DFT results

Compound; Space group; Theory; Result; experimental value
GaAl4As5; I-4m2; PET-OMAD-S (machine-learned potential); softest optical mode frequency at q = 0 (negative if unstable) 62.75 1/cm; -
Nb4Al3Mo2; P-3m1; DFT-HSE06; softest optical mode frequency at q = 0 (negative if unstable) 89.07 1/cm; -
rhombohedral KF₂H; R3̄m, No. 166; DFT-PBEsol; "softest optical mode frequency at q = 0 (negative if unstable) 132.1 1/cm; average high-frequency dielectric constant 1.718; direction-averaged n(0) 1.310; double refraction (n_e − n_o) 0.046"; KF2H (I4/mcm): refractive index = 1.354 (single crystal, at 589 nm, in the basal plane)
tetragonal NbTaGe; I4/mmm, No. 139; PET-OMat-S (machine-learned potential); softest optical mode frequency at q = 0 (negative if unstable) 74.99 1/cm; -
tetragonal Al₅PtPd₂; I4/mmm, No. 139; DFT-PBEsol; softest optical mode frequency at q = 0 (negative if unstable) 60.46 1/cm; -
RuIrNi2Al4; Pmm2; PET-OMat-S (machine-learned potential); softest optical mode frequency at q = 0 (negative if unstable) 101.4 1/cm; -
Mg5RhZn; P4/mmm; DFT-HSE06; softest optical mode frequency at q = 0 (negative if unstable) 96.13 1/cm; -
rhombohedral Nb₂Fe₃Mo; R3̄m, No. 166; SevenNet-0 (machine-learned potential); softest optical mode frequency at q = 0 (negative if unstable) 86.41 1/cm; -
trigonal BaHfAs₂O₈; P3̄m1, No. 164; DFT-PBEsol; "softest optical mode frequency at q = 0 (negative if unstable) -55.94 1/cm; energy at which optical absorption first reaches 10 per micrometre 4.894 eV; optical reflectivity at a wavelength of 589 nm 9.887 %; 589 nm refractive index 1.917; optical extinction coefficient at a wavelength of 589 nm 0.000; 193 nm refractive index 2.166"; -
cubic AuCdSb; P2₁3, No. 198; PET-MAD-S 1.6 (machine-learned potential); softest optical mode frequency at q = 0 (negative if unstable) 31.39 1/cm; -
monoclinic Co₄Cu₃Al; Cm, No. 8; MACE-MPA-0 (machine-learned potential); softest optical mode frequency at q = 0 (negative if unstable) 98.80 1/cm; -
La2Y4Li5Au; I4/mmm; SevenNet-l3i5 (machine-learned potential); softest optical mode frequency at q = 0 (negative if unstable) -32.31 1/cm; -